1. wurtzite aluminum nitride (No. 186), Ca_Al–Zn_Al pair, charge +1, spin 3/2, about Cs symmetry, nucleus: Al with 4 N at 1.86 to 1.90 Å, 1.9 Å from the atom with the most spin, mean of 2 alike, the higher in isotropic coupling's size of 2 such: DD-PBE0 on HSE06 geometries (remark: a state with opposed spins is lower; the ground state is unsure) ²⁷Al CQ 6.17 MHz, spin density integrated over the atom's Voronoi cell -0.005 electrons
2. α-alumina, Mo_Al defect, charge +2, spin 1/2, about C1 symmetry, nucleus: Al with 6 O at 1.83 to 2.00 Å, 3.58 Å from the atom with the most spin: r²SCAN on HSE06 geometries ²⁷Al CQ 3.05 MHz, spin density integrated over the atom's Voronoi cell 0.006 electrons